Task: estimate the HSE result for CdTi2C [R3m].
Answer: N(E) within ~0.2 eV of E_F 0.389 states/eV per atom and Fermi velocity averaged over the Fermi surface 4.490 10⁵ m/s